zinc manganite (Fddd, No. 70) was studied in r2SCAN+U, where its Mn–O nearest-neighbor distance equals 1.92 Å and its Zn–O nearest-neighbor distance equals 1.97 Å.
Co2Ni4Cu (R-3m, No. 166) was studied in r²SCAN, where its Co–Ni nearest-neighbor distance equals 2.46 Å, its distance between nearest copper atoms equals 2.46 Å and its distance between nearest nickel atoms equals 2.46 Å.
Sc4S (R-3m, No. 166) was studied in r²SCAN, where its Sc–S nearest-neighbor distance equals 2.55 Å and its distance between nearest scandium atoms equals 3.28 Å.
Within r²SCAN, PdIrVS4 (Imma) is found to have a Pd–S nearest-neighbor distance of 2.32 Å, an Ir–S nearest-neighbor distance of 2.38 Å and a V–S nearest-neighbor distance of 2.41 Å.